Simulation summary

Cd3ZnS3Te (space group P3m1) by HSE06 => formation energy -0.71 eV/atom
Na2YInI6 (space group R3), neutral Na vacancy (site 1 of 2), 30-atom cell by HSE06 => mean outward shift of the defect site's first shell of neighbours 0.100 Å, largest shift of a host atom 0.379 Å